Simulation summary

With DFT-r2SCAN, we obtain for SnFe₅ (No. 65) (fixed Fe₅Ge cell) a density of states within about 0.2 eV of the Fermi level of 0.535 states/eV per atom, a spin polarisation near the Fermi level of -42.15 % and a largest spin moment on one atom of 2.757 μB.